Calculated properties

Q: What does DD-PBE0 give for an interstitial O2 molecule in amorphous In-Zn oxide (In:Zn = 1:5) (mean over sites beside voids, Fermi level at the conduction band minimum, against O2 gas) (remark: a learned potential made the glass; not checked against measurements, and a related check on crystals missed; without dispersion; the sites that gave a value needn't be typical)?
A: The E_form, charge state 0 is 1.55 eV.

Q: What does scalar-relativistic r²SCAN give for an isolated system of two neutral magnesium atoms (lowest electronic state found, classical scattering by the repulsive part of the potential, by centre-of-mass energy) (remark: not checked against measurements)?
A: The σMT(E = 100 eV) is 2.39 Å², the σMT(E = 300 eV) is 1.33 Å², the σMT(E = 1000 eV) is 0.533 Å² and the σMT(E = 3000 eV) is 0.212 Å².

Task: estimate the HSE06 on r²SCAN geometries result for a Zn atom (bonded to 5 O; 3.28 Å from the defect) at an O vacancy holding one H (charge -1; as H on metal; the missing O was bonded to 1 Ga and 3 Zn; nearest metals Ga at 1.8 Å, Zn at 1.9 Å, Zn at 2.2 Å, Zn at 2.6 Å and Zn at 3.3 Å) in amorphous In-Ga-Zn oxide (In:Ga:Zn = 1:3:6) (remark: such values missed their lab check; a learned potential made the glass; metals trap two of the electrons, and in HSE06 such forms are almost never as stable as charge +1).
Answer: ⁶⁷Zn C_Q 15.4 MHz

Q: What does PBE0-D3(BJ) give for gaseous CuCl(PH3)?
A: The dipole moment is 7.44 D, the energy of the highest-lying occupied molecular orbital is -7.21 eV, the calculated HOMO/LUMO gap, ΔEH-L is 6.17 eV, the zero-point correction is 74.7 kJ/mol, the absolute entropy at 298 K (standard state) is 308 J/(mol K) and the strongest infrared absorption peak, harmonic wavenumber is 1005 cm-1.

Q: What does r²SCAN-D4//ωB97X-D3(BJ) give for the gas-phase dissociation AlH3(NCMe) → AlH2(NCMe) + H (NCMe: acetonitrile) (remark: not checked against measurements)?
A: The dissociation energy at 0 K is 3.15 eV.

Task: estimate the r²SCAN-D4//ωB97X-D3(BJ) result for the gas-phase dissociation Rh(C5Me5)(C2H4) → Rh(C5Me5) + C2H4 (remark: not checked against measurements).
Answer: dissociation energy at 0 K 2.28 eV

Q: What does r²SCAN+rVV10 give for the reaction O-H* + SiH(NMe2)3 → O-Si(NMe2)3* + H2 (first ligand exchange) on a-SiO2 slab with a surface OH concentration of 4.1 per nm² (1.45 nm² cell) (remark: one patch of a glass that a learned potential made)?
A: The vacuum-aligned highest occupied eigenvalue of the slab in the final state without any gas-phase product is -5.28 eV, the post-reaction slab LUMO (vs. vacuum, any volatile product removed) is -1.39 eV and the Δμz per cell (z outward, surface after the step minus surface before, any gaseous product removed) is 0.42 e Å.

Task: estimate the r²SCAN+rVV10 result for rutile TiO2 with 1 In for Ti and 1 P for Ti in 8 formula units (lowest arrangement found, stress-free, space group Cm, the ideal rutile cell's axes a ≤ b) (remark: not checked against measurements; undoped rutile TiO2 comes out much too soft; includes local shifts around the defects).
Answer: mean polar off-centring of titanium along the a axis 0.042 Å, mean Ti polar displacement along the b axis 0.042 Å and average Ti polar off-centering along c 0.032 Å